Q: What does GGA-PBE give for KAgZrS3 (Cmcm)?
A: The calculated smallest valence-to-conduction band gap at the same k-point is 0.859 eV.

Q: What does GGA-PBE give for Y6PbSn (P4/mmm)?
A: The compression modulus is 50 GPa.

Q: What does GGA-PBEsol give for YLuTa2O8 (P2)?
A: The hole conductivity effective mass (directional harmonic mean) is 2.767 m_0.

Task: estimate the GGA-PBEsol result for SnWO5 (I4mm).
Answer: cell volume per atom 18.6 Å3/atom